orthorhombic Pd11CoTi3Sc [Amm2, no. 38], double counting: fixed, bands: pbesol, kelvin: 600 / PBEsol+DMFT at 600 K with a fixed double counting / share of the density of states projected onto magnetic ions at the poorer gap edge in dynamical mean-field theory (0 if there is no gap or a wide band sets it) 0.00 %
Cs2AgErBr6 [Fm-3m] / r2SCAN / volume 35.2 Å^3/atom
KLaSi [Pmmn] / r2SCAN / formation energy -0.52 eV atom⁻¹
hexagonal NiFe3 [P63/mmc, no. 194] / PBEsol / bulk modulus B0 223 GPa